SiH(NH2)2(NHSiH3) + H2O → SiH3(NH2) + SiH(OH)(NH2)2 (in water) (1 M undissociated species in pure water, implicit solvent only) was studied in ωB97M-V/SMD//B3LYP-D4 (remark: checked against only a few measurements), where its Gibbs free energy change for the reaction at 25 °C equals -40.8 kJ mol⁻¹ and its ΔE_elec of reaction equals -25.8 kJ mol⁻¹.
orthorhombic Mg5In2 (#72) (crystal structure from r2SCAN, cell edges c, a, b in order of increasing length) was studied in r2SCAN + Boltzmann transport with a constant mean free path (remark: this method missed its lab check; the bands' parts of the mean Hall coefficient nearly cancel, so unequal scattering could change even its sign), where its effective carrier density derived from the magnitude of the averaged Hall coefficient at 295 K equals 18.2 ×10²² cm⁻³ and its ratio of Hall mobility to mean free path (in nm) at 295 K equals 0.217 cm²/(V s).